Computed values

1. Hf2CN [P4/mmm], (110) surface, 9.1 Å film: GGA-PBEsol density of states within about 0.2 eV of the Fermi level 0.184 states/eV per atom
2. aluminum arsenide AlAs, (001) surface slab, about 8 Å thick: optB88-vdW density of states within about 0.2 eV of the Fermi level 0.556 states/eV per atom
3. titanium tantalum niobium carbide TiTaNbC₃ [P3m1, trigonal], (112̄0) surface, 7.7 Å film: r²SCAN density of states within about 0.2 eV of the Fermi level 0.359 states/eV per atom
4. 6R-CaSi₂, (112̄0) surface, 7.7 Å film: r²SCAN density of states within about 0.2 eV of the Fermi level 0.255 states/eV per atom